When the (100) face of K2Hf3O6(O2) (space group No. 12) is calculated with r²SCAN, the valence band maximum below the vacuum level is 3.3 eV.
When AgBiS2 (space group R-3m) is calculated with r²SCAN, the formation enthalpy is -0.3 eV atom⁻¹. Experimentally, AgBiS2 (phase not stated) has a formation enthalpy of -118.6 kJ/mol (298 K, EMF).
When Al2TeO6 (space group No. 60) is calculated with r²SCAN, the ρ is 5.40 g/cm3, the signed distance to the hull of all other phases (positive above) is 35 meV per atom and the cohesion energy is 5.29 eV atom⁻¹.
When Pt6SbS11 (space group No. 10) (temperature: 300) is calculated with Boltzmann equation in r2SCAN, the average lattice thermal conductivity at room temperature from the Boltzmann transport equation with r2SCAN is 30.49 W m⁻¹ K⁻¹, the r2SCAN phonon thermal conductivity κph in the direction of poorest heat conduction at room temperature is 1.47 W m⁻¹ K⁻¹, the ratio of the largest to the smallest principal lattice thermal conductivity at room temperature calculated with r2SCAN is 44.0, the mean fractional phonon linewidth ⟨Γ/ω⟩ at room temperature from r²SCAN is 0.3 % and the off-diagonal fraction κOD/κL at room temperature (BTE, r2SCAN) is 0.56 %.
When CuMg2AlTe4 (space group I-42m) is calculated with HSE, the net spin moment is 0.0 μB per atom.
When defect chalcopyrite ZnIn2Se4 is calculated with Meep, on r2SCAN+rVV10 with the gap of HSE06, the wire-grid polarisation extinction ratio for 248 nm light is 34.8 dB and the transmission of the wire grid at 248 nm is 40 %.
We ran r²SCAN on intermetallic NaBaAg (space group No. 63) and found that its net spin moment is 0.0 μB per atom.
We ran r2SCAN+rVV10 on cesium zinc bismuth antimonide (CsZnBiSb) (space group No. 139) and found that its ρ is 6.19 g/cm3, its signed distance to the hull of all other phases (positive above) is 60 meV per atom, its cohesion energy is 2.27 eV atom⁻¹ and its N(EF) is 0.32 per eV per atom.
When intermetallic MnCu3 (space group No. 139) is calculated with r²SCAN, the ρ is 8.25 g/cm3, the signed distance to the hull of all other phases (positive above) is 25 meV per atom, the cohesion energy is 3.75 eV atom⁻¹ and the N(EF) is 0.26 per eV per atom.
When In16O19F5 (space group No. 1) is calculated with r2SCAN+rVV10, the atomic volume is 14 Å³/atom.
When Li2HgSiTe4 (space group No. 121) (temperature: 300) is calculated with derived from AMSET without the carriers' screening of phonons (r2SCAN's bands fitted to HSE06's, with spin-orbit coupling), and from the phonons' Boltzmann equation (r2SCAN+rVV10), the n-type zT_max at 600 K with κ_lat extrapolated from 300 K is 0.66.
When PrNiSi (space group I41md) is calculated with r²SCAN, the ρ is 6.36 g/cm3, the signed distance to the hull of all other phases (positive above) is -9 meV per atom and the N(EF) is 0.79 per eV per atom.